compound; theory; remark; result
decomposition of chemisorbed or physisorbed HN(CH3)2 to surface-bound N(CH3)2 and H on Al/Rh-terminated RhAl(110); optB88-vdW//rev-vdW-DF2; the same calculation in rev-vdW-DF2 missed its lab check; "activation energy from the adsorbed reactant 1.01 eV; transition-state level on the energy profile, with the gas-phase reactant as zero -0.16 eV"
elementary step MoOI2* + * → MoOI* + I* on Mo3Si(110) with Si termination; r2SCAN+rVV10//rev-vdW-DF2; the same calculation in rev-vdW-DF2 missed its lab check; activation energy from the adsorbed reactant 0.31 eV